1. Mo0.25W0.75Se2/ZrSe2 heterobilayer: HSE06 with r2SCAN's spin-orbit shift theoretical lower sheet's gap 1.075 eV, theoretical upper sheet's gap 1.741 eV
2. HfSSe/WSTe heterobilayer: HSE06 with r2SCAN's spin-orbit shift (remark: unreliable, as it has next to no gap) theoretical lower sheet's gap 1.649 eV, theoretical upper sheet's gap 1.411 eV
3. MoSTe/InSe heterobilayer: HSE06 with r2SCAN's spin-orbit shift theoretical lower sheet's gap 2.388 eV, theoretical upper sheet's gap 1.490 eV
4. phosphorene on WS2: HSE06 with r2SCAN's spin-orbit shift theoretical lower sheet's gap 2.044 eV, theoretical upper sheet's gap 1.554 eV
5. GaSe/MoSeS heterobilayer: HSE06 with r2SCAN's spin-orbit shift theoretical lower sheet's gap 1.938 eV, theoretical upper sheet's gap 2.983 eV
6. GaSe/PtSeTe heterobilayer: HSE06 with r2SCAN's spin-orbit shift theoretical lower sheet's gap 1.131 eV, theoretical upper sheet's gap 2.983 eV
7. ZrNCl/PtSe2 heterobilayer: HSE06 with r2SCAN's spin-orbit shift theoretical lower sheet's gap 1.741 eV, theoretical upper sheet's gap 2.881 eV
8. MoTeS/GaS heterobilayer: HSE06 with r2SCAN's spin-orbit shift theoretical lower sheet's gap 3.297 eV, theoretical upper sheet's gap 1.490 eV
9. PtTeS on arsenene: HSE06 with r2SCAN's spin-orbit shift theoretical lower sheet's gap 2.117 eV, theoretical upper sheet's gap 1.230 eV
10. SnS on GaTe: HSE06 with r2SCAN's spin-orbit shift theoretical lower sheet's gap 2.105 eV, theoretical upper sheet's gap 2.126 eV
11. Mo0.25W0.75Te2 on PtSTe: HSE06 with r2SCAN's spin-orbit shift theoretical lower sheet's gap 1.230 eV, theoretical upper sheet's gap 1.223 eV
12. PtSeS/PtS2 heterobilayer: HSE06 with r2SCAN's spin-orbit shift theoretical lower sheet's gap 2.621 eV, theoretical upper sheet's gap 2.111 eV